CaSnSe2 (R-3m) / r²SCAN+rVV10 / calculated density: 4.91 g cm⁻³ / formation energy with respect to competing phases: 73 meV/atom / cohesive energy: 4.11 eV atom⁻¹
TlCdAsTe3 (R3m) / HSE06 with spin-orbit coupling / E_g^dir − E_g (HSE06+SOC): 0.26 eV / ΔE_valley (VBM, HSE06): 0.000 meV
Hf2CoCuSn2 (P-42c, no. 112) / r2SCAN / calculated density: 10.48 g cm⁻³ / formation energy with respect to competing phases: -101 meV/atom / cohesive energy: 5.10 eV atom⁻¹
Cs2BiReO6 (C2/c, no. 15) / r2SCAN / high-frequency dielectric constant: 2.81 / lowest optical phonon frequency ω_opt(Γ): 21 cm⁻¹ / maximum zone-center phonon frequency with LO-TO splitting: 994 cm⁻¹